Calculated properties

| Compound | Space group | System | Functional | Computed lowest direct bandgap [eV] |
|---|---|---|---|---|
| SSe$_{4}$Sr$_{6}$Te | C2/m | - | SCAN | 2.929 |
| KNO$_{3}$ | R3m | under biaxial strain of +1% in the (10-10) plane, other dimensions fixed | WC | 3.050 |
| Ca$_{6}$O$_{2}$Se$_{3}$ | C2/m | - | HSE06 hybrid DFT | 1.065 |
| MgCd3HgS5 | R3m | - | r2SCAN meta-GGA | 1.088 |